{"formula": "hexagonal Hf₂Al", "sg": "P6₃/mmc", "case": "(11-20)-oriented surface", "xc": "r2SCAN meta-GGA", "surface energy [J/m²]": 1.92}
{"formula": "K8OSe3", "sg": "I4/mmm", "xc": "TDDFT on the F centre (PBE0, in an embedded cluster)", "mean energy of the F centre's absorption band by TDDFT [eV]": 2.03, "photon energy of the lowest part of the F centre's band by TDDFT [eV]": 1.82, "splitting of the F centre's band by TDDFT [eV]": 0.63}